Computed values

We ran GGA-PBEsol on SrPtO3 (R-3, rhombohedral) and found that its me* is 3.42 m₀.
When Cs2ThI6 (P-3m1) is calculated with GGA-PBEsol (remark: doubtful), the me* is 1.48 m₀.
When Ga2Te5 (C2/m) is calculated with r2SCAN+D3(BJ), the me* is 0.42 m₀.
When KRbCdSiS4 (I222, orthorhombic) is calculated with GGA-PBEsol, the me* is 0.33 m₀.
We ran HISS on a sheet of SnZnSSe (P3m1) (3 layers) (remark: doubtful: the cells may differ in a second way, such as a distortion that only some of them made, so their differences needn't come from the stated change) and found that its me* is 0.48 m₀.
We ran LDA on Ag2TeS3 (Cc, monoclinic) and found that its me* is 0.44 m₀.
When CsRbOsO4 (I-4, tetragonal) is calculated with LDA, the me* is 2.56 m₀.
When Hf2SnS4Se2 (Cm, monoclinic) is calculated with LDA (remark: doubtful), the me* is 0.69 m₀.
When Mg2Zn3SSe4 (P1, triclinic) is calculated with GGA-PBEsol, the me* is 0.15 m₀.
When B5P2AsBiSb (P1, triclinic) is calculated with rSCAN, the me* is 0.28 m₀.
When MgCd3SeTe3 (Pm) is calculated with HSE, the me* is 0.13 m₀.
When In2Ga3P3S3 (Pmm2, orthorhombic) is calculated with TASK, the me* is 0.30 m₀.